According to DFT (PBEsol), monoclinic magnesium pyrovanadate (C2/m) (-0.5% biaxial strain in the (100) plane) has a lowest optical phonon at the zone centre (negative if imaginary) of 65.22 cm⁻¹, a mean electronic relative permittivity of 4.407 and a long-wavelength refractive index (mean over directions) of 2.099. At the PET-MAD-S 1.6 (machine-learned potential) level, rhombohedral Ba2AuO2Cl (R-3m) shows a lowest optical phonon at the zone centre (negative if imaginary) of 39.55 cm⁻¹, a mean lattice thermal conductivity at 300 K of 2.607 W/(m K), a lattice thermal conductivity across the c axis at 300 K of 2.979 W/(m K), a lattice thermal conductivity along the c axis at 300 K of 1.865 W/(m K) and a mean lattice thermal conductivity at 300 K with a single isotope of each element of 2.620 W/(m K). At the DFT (r2SCAN) level, Zr2Si2TeSe (P4mm) (+1% biaxial strain in the (110) plane) shows a lowest optical phonon at the zone centre (negative if imaginary) of 80.54 cm⁻¹. According to vdW-DF-cx, rhombohedral RbLi2SbBr6 (R-3) (+1.6% biaxial strain in the (0001) plane) has a lowest optical phonon at the zone centre (negative if imaginary) of 42.98 cm⁻¹. According to DFT (PBEsol), orthorhombic Ca2PtZn (Amm2) has a lowest optical phonon at the zone centre (negative if imaginary) of 90.06 cm⁻¹, an electron-phonon coupling constant λ of 0.241 and an electrons' mean free path at 300 K of 10.68 nm. At the DFT (PBEsol) level, orthorhombic Mg4SSe3 (Pmmm) shows a lowest optical phonon at the zone centre (negative if imaginary) of 79.59 cm⁻¹. According to PET-MAD-S 1.6 (machine-learned potential), trigonal InAl3Sb2P2 (P3m1) has a lowest optical phonon at the zone centre (negative if imaginary) of 42.75 cm⁻¹. At the DFT (PBEsol) level, B2PSb (P-4m2) (+2.25% shear strain between [110] and [001]) shows a lowest optical phonon at the zone centre (negative if imaginary) of 203.1 cm⁻¹, a mean lattice thermal conductivity at 300 K of 183.4 W/(m K), a lattice thermal conductivity across the c axis at 300 K of 208.0 W/(m K), a lattice thermal conductivity along the c axis at 300 K of 134.2 W/(m K) and a mean lattice thermal conductivity at 300 K with a single isotope of each element of 237.1 W/(m K). At the DFT (r2SCAN) level, triclinic CuPbAsO4 (P-1) shows a lowest optical phonon at the zone centre (negative if imaginary) of 50.32 cm⁻¹, a mean electronic relative permittivity of 4.292 and a long-wavelength refractive index (mean over directions) of 2.072. According to MACE-MPA-0 (machine-learned potential), MoPd3 (R-3m) has a lowest optical phonon at the zone centre (negative if imaginary) of 70.28 cm⁻¹. According to DFT (PBEsol), Co2NiSi3P6 (C2) (+1.2% biaxial strain in the (010) plane) has a lowest optical phonon at the zone centre (negative if imaginary) of 53.31 cm⁻¹. According to DFT (PBEsol), SrSnNb2O8 (C2/m) has a lowest optical phonon at the zone centre (negative if imaginary) of 68.13 cm⁻¹, a mean electronic relative permittivity of 3.465 and a long-wavelength refractive index (mean over directions) of 1.861. At the hybrid DFT (HSE06) level, A15 Nb3Ir shows a lowest optical phonon at the zone centre (negative if imaginary) of 122.8 cm⁻¹. According to PET-OMat-S (machine-learned potential), tetragonal CuAlSnSe4 (I-4) has a lowest optical phonon at the zone centre (negative if imaginary) of 63.37 cm⁻¹, a mean lattice thermal conductivity at 300 K of 3.987 W/(m K), a lattice thermal conductivity across the c axis at 300 K of 3.651 W/(m K), a lattice thermal conductivity along the c axis at 300 K of 4.658 W/(m K) and a mean lattice thermal conductivity at 300 K with a single isotope of each element of 4.044 W/(m K). At the PET-OMAD-S (machine-learned potential) level, monoclinic Zn2Y2Cu2As3P (Cm) (-1% biaxial strain in the (001) plane) shows a lowest optical phonon at the zone centre (negative if imaginary) of 57.48 cm⁻¹. According to N12, beta-cristobalite silicon(IV) oxide (I-42d) (+3% shear strain between [110] and [001]) has a lowest optical phonon at the zone centre (negative if imaginary) of 52.59 cm⁻¹. At the DFT (r2SCAN) level, full-Heusler Co2FeAl (-3.6% uniaxial strain along [001]) shows a lowest optical phonon at the zone centre (negative if imaginary) of 254.8 cm⁻¹. According to DFT (LDA), rhombohedral Ag3LiS2 (R-3m) (remark: doubtful: it relaxed to a cell whose proportions differ from the given one's by over 8%) has a lowest optical phonon at the zone centre (negative if imaginary) of -57.96 cm⁻¹. According to DFT (r2SCAN), tetragonal Cd2SeTe (I-42d) has a lowest optical phonon at the zone centre (negative if imaginary) of 38.51 cm⁻¹, a mean lattice thermal conductivity at 300 K of 4.736 W/(m K), a lattice thermal conductivity across the c axis at 300 K of 4.657 W/(m K), a lattice thermal conductivity along the c axis at 300 K of 4.893 W/(m K) and a mean lattice thermal conductivity at 300 K with a single isotope of each element of 4.784 W/(m K). At the DFT (LDA) level, SrAgO2 (P4/mmm) shows a lowest optical phonon at the zone centre (negative if imaginary) of 88.91 cm⁻¹. According to DFT (r2SCAN), monoclinic YScAl2N4 (C2/m) (+2.4% biaxial strain in the (010) plane, other dimensions held) has a lowest optical phonon at the zone centre (negative if imaginary) of 158.1 cm⁻¹, a mean electronic relative permittivity of 7.181 and a long-wavelength refractive index (mean over directions) of 2.680. According to DFT (r2SCAN), CaIn2O4 (Cmcm) has a lowest optical phonon at the zone centre (negative if imaginary) of 54.38 cm⁻¹, a mean electronic relative permittivity of 4.238 and a long-wavelength refractive index (mean over directions) of 2.059. At the DFT (PBEsol) level, cubic VMnAl2 (F-43m) (-3% uniaxial strain along [110]) shows a lowest optical phonon at the zone centre (negative if imaginary) of 205.6 cm⁻¹. At the DFT (PBEsol) level, LiBiS2 (R-3m) (+1.5% biaxial strain in the (0001) plane) shows a lowest optical phonon at the zone centre (negative if imaginary) of 78.40 cm⁻¹. At the DFT (r2SCAN) level, tetragonal Ni2Au (I4/mmm) shows a lowest optical phonon at the zone centre (negative if imaginary) of 116.3 cm⁻¹. At the DFT (PBEsol) level, orthorhombic LaHfNi2 (Amm2) shows a lowest optical phonon at the zone centre (negative if imaginary) of 81.71 cm⁻¹. At the DFT (PBEsol) level, Ba2LaZrO6 (C2/m) (-1.6% uniaxial strain along [010]) shows a lowest optical phonon at the zone centre (negative if imaginary) of 72.31 cm⁻¹. At the DFT (PBEsol) level, tetragonal AgCuInGaTe4 (I-4) shows a lowest optical phonon at the zone centre (negative if imaginary) of 39.55 cm⁻¹. According to PET-OMat-S (machine-learned potential), orthorhombic FeSeS (Pmn2_1) has a lowest optical phonon at the zone centre (negative if imaginary) of 161.2 cm⁻¹, a mean lattice thermal conductivity at 300 K of 24.36 W/(m K) and a mean lattice thermal conductivity at 300 K with a single isotope of each element of 27.06 W/(m K). At the DFT (r2SCAN) level, rhombohedral ScInN2 (R3m) (-1% biaxial strain in the (0001) plane) shows a lowest optical phonon at the zone centre (negative if imaginary) of 104.3 cm⁻¹, a mean lattice thermal conductivity at 300 K of 67.55 W/(m K), a lattice thermal conductivity across the c axis at 300 K of 80.33 W/(m K), a lattice thermal conductivity along the c axis at 300 K of 41.99 W/(m K) and a mean lattice thermal conductivity at 300 K with a single isotope of each element of 67.91 W/(m K). At the SevenNet-0+D3(BJ) (machine-learned potential) level, laitakarite (Bi4Se3) (R-3m) (+1% biaxial strain in the (0001) plane) shows a lowest optical phonon at the zone centre (negative if imaginary) of 31.75 cm⁻¹. At the HISS level, rhombohedral Ti2AlC (R-3m) shows a lowest optical phonon at the zone centre (negative if imaginary) of 190.2 cm⁻¹.